DFT results

Q: What does TASK give for a Ga-site vacancy close to the interface of SiO₂ on the polar GaN faces (3.9 Å inside GaN from its N-polar (0001̄) interface with SiO₂ (interface 2), bonded to 4 N) (remark: one site in one model; a metastable level in HSE06; the defect moves or rebonds away from this site; not converged with the cell's size; an unsure charge correction; the same calculation in HSE06 missed its lab check)?
A: The ε(+3/+2) − E_VBM, GaN is 0.71 eV.